Computed values

compound & space group & system & theory & remark & result \\
\hline
Mn3Ir & P6_3/mmc & at 2 gigapascals & PBEsol+SOC & - & density of states within about 0.2 eV of the Fermi level 1.068 states/eV per atom \\
Mn8Ge & I4/mmm & -1.6% biaxial strain in the (001) plane & DFT (LDA) & - & density of states within about 0.2 eV of the Fermi level 1.240 states/eV per atom \\
HfTiNi2Si2 & Amm2 & +1.5% biaxial strain in the (001) plane & DFT-PBEsol & - & density of states within about 0.2 eV of the Fermi level 0.660 states/eV per atom; energy relative to the unstrained cell 4.479 meV/atom; mean in-plane stress, positive in tension 3.319 GPa \\
Ti3PtSi4 & Pm & [001] axis strained uniaxially by -0.75% & DFT (LDA) & - & density of states within about 0.2 eV of the Fermi level 0.635 states/eV per atom \\
NbMn2Te6 & C2/m & under biaxial strain of +1.6% in the (010) plane & optB88-vdW & - & density of states within about 0.2 eV of the Fermi level 0.534 states/eV per atom; spin polarisation near the Fermi level -36.94 %; largest spin moment on one atom 2.647 μB \\
MnCr2Co3 & C2/m & - & r2SCAN+rVV10 & - & density of states within about 0.2 eV of the Fermi level 0.890 states/eV per atom \\
Mn5Pt & Pmmm & lattice fixed to that of Mn5Co & DFT (r2SCAN) & - & density of states within about 0.2 eV of the Fermi level 0.825 states/eV per atom \\
TiIrCu4 & F-43m & +2.4% biaxial strain in the (001) plane, other dimensions held & hybrid DFT (HSE06) & - & density of states within about 0.2 eV of the Fermi level 0.670 states/eV per atom; energy relative to the unstrained cell 17.92 meV/atom; mean in-plane stress, positive in tension 8.833 GPa \\
Zr2PtPdGa2 & P-6m2 & - & DFT (LDA) & - & density of states within about 0.2 eV of the Fermi level 0.568 states/eV per atom \\
ordered Sc3Zr0.5Ti0.5O & Cm & lattice fixed to that of Sc6HfZrO2 & hybrid DFT (HSE06) & - & density of states within about 0.2 eV of the Fermi level 0.697 states/eV per atom \\
ordered W1.5Mo1.5Ni & P4mm & - & hybrid DFT (HSE06) & - & density of states within about 0.2 eV of the Fermi level 0.630 states/eV per atom; shear modulus (Hill average) 85.96 GPa; Young's modulus (Hill average) 233.9 GPa; elastic constant C11 324.8 GPa; elastic constant C12 262.2 GPa; elastic constant C13 253.4 GPa \\
TiFe2B4 & Immm & - & DFT-PBEsol & doubtful & density of states within about 0.2 eV of the Fermi level 0.659 states/eV per atom \\
MgTaNi2 & P4/mmm & - & optB86b-vdW & - & density of states within about 0.2 eV of the Fermi level 0.572 states/eV per atom; mean Fermi velocity 3.843 10⁵ m/s \\
Ti5C2N3 & Immm & under biaxial strain of -3% in the (001) plane & DFT-PBEsol & - & density of states within about 0.2 eV of the Fermi level 0.337 states/eV per atom; energy relative to the unstrained cell 35.74 meV/atom; mean in-plane stress, positive in tension -20.85 GPa \\
MnFe2 & Fmmm & under biaxial strain of -0.8% in the (001) plane & LDA (VWN) & - & density of states within about 0.2 eV of the Fermi level 1.245 states/eV per atom; mean Fermi velocity 3.078 10⁵ m/s; spin polarisation near the Fermi level 35.36 %; largest spin moment on one atom 2.001 μB \\
IrRu7 & Fm-3m & lattice fixed to that of IrCo7 & DFT (r2SCAN) & - & density of states within about 0.2 eV of the Fermi level 0.733 states/eV per atom \\